{"formula": "Si(111), with one CH3 on each top Si atom", "case": "one impact of a neutral 50 eV Ar atom, incident along the normal, aimed at a point 0.1 Å from the highest Si atom, on a line that passes 0.96 Å from H 2.3 Å above the top and 0.99 Å from H 2.3 Å above the top, slab at 0 K, depths below the host's highest atom, negative above it", "xc": "r2SCAN molecular dynamics", "remark": "one trajectory, not a mean", "potential energy change at 0.8 fs [eV]": -0.01, "potential energy change at 5 fs [eV]": 0.25, "potential energy change at 9.2 fs [eV]": 2.59, "potential energy change at 13.7 fs [eV]": 11.21, "potential energy change at 14.7 fs [eV]": 12.92, "potential energy change at 19.7 fs [eV]": 19.21}
{"formula": "wurtzite GaN", "sg": "P63mc", "case": "F on N's site next to Li on Ga's site, charge 0, Cs symmetry, local vibrational mode: the 5th highest of 6, in a phonon gap", "xc": "r2SCAN", "remark": "its lab check passed, but had no case like this", "harmonic frequency shift on replacing the defect's ⁷Li with ⁶Li [1/cm]": 8.2, "harmonic wavenumber shift Δν for ¹⁵N-for-¹⁴N substitution at one nitrogen atom 1.97 Å from the defect's lithium [1/cm]": -3.3}
{"formula": "anatase TiO2 co-doped with 1 Be and 1 W on Ti sites per 16 formula units", "case": "lowest in energy of the arrangements tried, cell shape and volume relaxed", "xc": "PBEsol", "remark": "the same calculation in r2SCAN+rVV10 missed its lab check; the rutile cell is partly reconstructed; the rutile cell can't hold a distortion that may lower it; these methods wrongly put other TiO2 phases below rutile", "ΔE_tot w.r.t. the rutile-type phase [meV per formula unit]": -19.5}
{"formula": "Rh in place of one Cu atom in the top plane of the Cu(110) surface", "xc": "r2SCAN+rVV10 on rescaled rev-vdW-DF2 geometries", "remark": "the same calculation in rev-vdW-DF2 missed its lab check on pure metals", "formation energy of substitutional Rh on the Cu site (referenced to the elemental solids) [eV]": 0.57, "impurity segregation energy, E(this site) − E(same site type 3.7 Å deep) [eV]": 0.64}
{"formula": "gaseous AuCl(NH3)", "case": "name: amminechlorogold", "xc": "binary-encounter-Bethe (BEB) theory on Hartree-Fock orbitals with an ωB97M-V threshold", "remark": "not checked against measurements", "total cross section for ionization by electron impact at 10 eV [Å²]": 0.273, "total cross section for ionization by electron impact at 12 eV [Å²]": 1.17}
{"formula": "CH3CHI(ad) on a Ru(0001) slab preloaded with 1.9 C5H4Et groups per nm²", "case": "surface cell area 1.59 nm²", "xc": "r2SCAN+rVV10//rev-vdW-DF2", "remark": "the same calculation in rev-vdW-DF2 missed its lab check on clean surfaces", "formation energy (gas-phase references: CH4, HI, H2) [eV]": 2.20}
{"formula": "bare Nb(110)", "case": "ordered monolayer of the carboxylic acid C5H10O2 (R-COOH → RCOO* + ½ H2, R = butyl), 5.21 molecules per nm², 2 per cell", "xc": "rev-vdW-DF2", "remark": "this kind of calculation missed its lab check; a carboxylate has bent over, and binds through its carbon too", "molecular layer thickness, taken as the vertical distance from the uncoated surface's top atom to the layer's top atom, H not counted [Å]": 7.0}
{"formula": "amorphous In-Ga-Zn-O (In:Ga:Zn = 2:1:3)", "case": "O atom (bonded to 2 In, 1 Ga and 1 Zn; 3.33 Å from the defect) at interstitial H (charge +1; as a hydroxyl; nearest metals Zn at 2.4 Å, Zn at 2.4 Å, In at 2.5 Å, In at 2.6 Å and In at 2.7 Å)", "xc": "r2SCAN", "remark": "not checked against measurements; a learned potential made the glass; without the cell's charged background, about 0.2 eV higher per unit of positive charge; with the core hole its sign may differ", "initial-state O 1s core-level binding energy shift relative to the O average in the defect-free film [eV]": -0.04, "O 1s BE shift (initial state only, same atom, defective minus pristine) [eV]": 0.09}
{"formula": "gaseous Nb(O)H3", "case": "name: trihydridooxoniobium", "xc": "G0W0@ωB97X-D3(BJ)//ωB97X-D3(BJ)", "remark": "not checked against measurements", "ionization energy of occupied level 1, counted from the highest, degenerate levels grouped [eV]": 11.7, "ionization energy of occupied level 2, counted from the highest, degenerate levels grouped [eV]": 12.2, "ionization energy of occupied level 3, counted from the highest, degenerate levels grouped [eV]": 13.4, "ionization energy of occupied level 4, counted from the highest, degenerate levels grouped [eV]": 13.5, "ionization energy of occupied level 5, counted from the highest, degenerate levels grouped [eV]": 27.9}
{"formula": "interstitial Ag impurity in carbon-doped silicon oxide (SiCOH) with 2 CH3 per 3 Si", "case": "total charge +1, sample mean over the set of cells", "xc": "PBEsol on r2SCAN geometries", "remark": "not checked against measurements; the glass is a bond-switching model", "activation barrier for moving 10 Å from the ground-state site [eV]": 0.69}
{"formula": "amorphous hydrogenated silicon carbonitride (a-SiCN:H) containing 21 at.% hydrogen (Si46N32C26H28 model)", "case": "reaction Si-H + H2 → Si-H + H2 of one molecule with one Si-H bond, attack at Si with 1 H, 1 N and 2 C nearest neighbors, breaking a typical 1.49 Å bond to H, itself attached to 1 Si", "xc": "transition-state theory on r2SCAN+rVV10", "remark": "not checked against measurements; the glass is a bond-switching model; other bonds change too; this glass's gap and easiest reactions may be those of defects; no tunnelling or back reaction", "log₁₀ k (k in s⁻¹, from the reactant complex, 400 °C)": -5.8, "reaction rate per bond at 400 °C in equilibrium with a gas reservoir at 1 bar (log10 of the value in s⁻¹)": -12.6, "log₁₀ k (k in s⁻¹, from the reactant complex, 900 °C)": 1.5, "reaction rate per bond at 900 °C in equilibrium with a gas reservoir at 1 bar (log10 of the value in s⁻¹)": -4.4}
{"formula": "rhombohedral barium titanate", "case": "zirconium on the barium site (ZrBa)", "xc": "r2SCAN", "Bader charge on Zr for defect charge state q = +2 [e]": 2.60}
{"formula": "reaction Al(Cp)* → Al* + (Cp)* on Al/Cu-terminated θ-CuAl2(101)", "xc": "harmonic transition-state theory on rev-vdW-DF2", "remark": "this method missed its lab check on barriers", "decadic logarithm of the forward rate coefficient in s⁻¹ at 200 °C": 7.2, "decadic logarithm of the forward rate coefficient in s⁻¹ at 300 °C": 8.1, "decadic logarithm of the forward rate coefficient in s⁻¹ at 400 °C": 8.7, "300 °C reverse rate constant per site at unit coverages, log10(k/s⁻¹)": 9.5, "log10 of the reactive uptake coefficient per gas-surface collision at T = 300 °C": 0.0}
{"formula": "a-La2Hf2O7", "case": "reaction La-O + HF → La-F + H-O of one molecule with one La-O bond, for one 2.4 Å La–O linkage taken as typical, its attacked La having 7 bonds to O and its outgoing O having 1 to Hf and 2 to La, at 100° and 106° to the linkage", "xc": "PBE0-D3(BJ) on r2SCAN+rVV10 geometries", "remark": "a learned potential made the glass; the molecule falls apart with no barrier; the attacked bond doesn't fully break", "calculated supercell band gap at Γ in the product state [eV]": 5.89}
{"formula": "amorphous InGaZnO4 with 6.9 OH per nm²", "case": "band of the O-H stretch of hydrogen-bonded OH bonded to Ga and In (one mode per cell) at the reacting site after the step O-H* + O-SiH2(NEt2)* → (O)2SiH2* + HNEt2 (earlier: SiH2(NEt2)2 binds at O-H and loses NEt2 as HNEt2), 1.2 nm² cell", "xc": "r2SCAN+rVV10", "remark": "one small patch, and a learned potential made the glass; the product may have lower forms", "average length of the stretching bonds [Å]": 0.985, "interatomic force constant along the bond axis, from the Cartesian Hessian [eV/Å²]": 38.9, "H-bond contact distance between H and O [Å]": 1.78}
{"formula": "fluorinated monoclinic HfO2(-111) surface (18.3 F/nm²)", "case": "surface Hf atom (bonded to 4 F and 4 O; 2.2 Å below the adsorbate-free surface's top heavy atom) beside intact adsorbed SiH2(NHtBu)2, coverage = 0.76/nm2", "xc": "r2SCAN ΔSCF on r2SCAN+rVV10 geometries", "remark": "its lab check passed, but had no case like this; the surface is metastable, as it has a lower form; a bond of the surface opens; less sure, as electrons probably drifted into a level that the hole pulls down; less sure for a transition metal in a compound", "Hf 4f7/2 CLS relative to the substrate component [eV]": 0.90, "final-state component of the Hf 4f7/2 CLS (referenced to the substrate line) [eV]": 0.23}
{"formula": "amorphous SiO2 slab bearing 4.1 OH per square nanometer of surface", "case": "band of the symmetric C-H stretch of CH3 bonded to C (2 modes per cell) at the reacting site before the step O-H* + (O)2Hf(NEtMe)2* → (O)3Hf(NEtMe)* + HNEtMe (earlier: Hf(NEtMe)4 binds at O-H and loses NEtMe as HNEtMe, then the grafted group loses NEtMe as HNEtMe to another O-H), cell area 1.5 nm²", "xc": "r2SCAN+rVV10", "remark": "such values missed their lab check in r2SCAN+rVV10; one small patch, and a learned potential made the glass", "lower end of the band's harmonic frequency range [1/cm]": 2995, "position of the band's highest-lying mode in the harmonic approximation [1/cm]": 3026}
{"formula": "a Si dangling bond (backed by two Si and one Ge) near the interface of HfO2/SiO2 on Si0.75Ge0.25(001) strained to Si", "case": "0.4 Å into the Si0.75Ge0.25 from interface 1, the upper (001) face of Si0.75Ge0.25 against SiO2, total charge 0, reaction: Si• + NH3 → Si-NH2 + H", "xc": "LC-ωPBE + transition-state theory with a kT/h prefactor", "remark": "one path at one site in one model; the bonds that change differ from those named; the released atom ends up bonded, not free; not checked against measurements", "log₁₀ of the forward reaction rate (s⁻¹) including zero-point energy at 125 °C": -0.3, "log₁₀ of the forward reaction rate (s⁻¹) including zero-point energy at 400 °C": 5.3}
{"formula": "Na/β-Mo2N(001) (single adatom, clean surface)", "xc": "rev-vdW-DF2", "adatom–N bond length (shortest) at the lowest-barrier diffusion transition state [Å]": 2.92, "adatom z coordinate at the saddle point of the easiest hop, with the clean surface's topmost atom at z = 0 [Å]": 2.43, "q_Bader(TS), lowest-barrier hop [e]": 0.68, "Hirshfeld spin moment (absolute value) of the diffusing adatom at the top of the lowest hopping barrier [μ_B]": 0.00}
{"formula": "a-Al2O3/a-In3GaZn2O8 stack", "case": "O atom (bonded to 1 Al at 1.77 Å and 2 In at 2.07 to 2.15 Å; 2.5 Å from the defect's centre; 2.0 Å into the amorphous In3GaZn2O8 from the interface) at an O vacancy with added S (charge +4; 1.3 Å into the amorphous In3GaZn2O8 from the interface) in a stack", "xc": "PBEsol ΔSCF on HSE06 geometries", "remark": "atoms' shifts narrowly missed their lab check; one small model of the interface; includes a wider rearrangement of the stack; atoms move off their sites; the passivant doesn't stay bonded at the defect", "ΔBE (O 1s, same atom, with defect minus without) [eV]": 1.35, "O 1s core-level shift in the initial-state approximation, with respect to the same atom in the absence of the defect [eV]": 1.73, "O 1s ΔBE, final-state part (with defect minus without, same atom) [eV]": -0.38}
{"formula": "gaseous SiCl2(PH3)", "case": "name: dichloro(phosphine)silicon", "xc": "binary-encounter-Bethe (BEB) theory on G0W0 levels//ωB97X-D3(BJ)", "remark": "this method missed its lab check", "maximum total electron-impact ionization cross section [Å²]": 16.0}
{"formula": "In-Ga-O in the amorphous phase (In:Ga at. ratio 1:1)", "case": "O atom (bonded to 2 In and 1 Ga; 3.55 Å from the defect) at interstitial H (charge +1; as a hydroxyl; nearest metals In at 2.6 Å, In at 2.6 Å, In at 3.0 Å, In at 3.4 Å and In at 3.4 Å)", "xc": "r2SCAN", "remark": "not checked against measurements; a learned potential made the glass; without the cell's charged background, about 0.2 eV higher per unit of positive charge; with the core hole its sign may differ", "initial-state O 1s core-level binding energy shift relative to the O average in the defect-free film [eV]": 0.13, "O 1s BE shift (initial state only, same atom, defective minus pristine) [eV]": 0.17}
{"formula": "tetragonal Al3Ru2", "sg": "I4/mmm, no. 139", "case": "chromium diffusing by the vacancy mechanism, Ru-site substitutional–vacancy pair, vacancy also on the Ru site", "xc": "PBEsol on r2SCAN geometries", "remark": "not checked against measurements; an upper bound; activation energies built on it missed their lab check", "activation energy for migration within the (001) plane [eV]": 3.11, "upper bound on the migration barrier for three-dimensional diffusion [eV]": 6.47, "energy of the highest solute–vacancy exchange transition state above the lowest-energy solute–vacancy pair [eV]": 2.81}
{"formula": "reaction EtCpH* → (EtCp)* + H* on Al-terminated NiAl(100)", "case": "EtCpH: 1-ethylcyclopentadiene", "xc": "r2SCAN+rVV10//rev-vdW-DF2", "remark": "the same calculation in rev-vdW-DF2 missed its lab check", "Ea from the adsorbed reactant [eV]": 0.97, "transition-state energy relative to the gas-phase reactant [eV]": -1.84}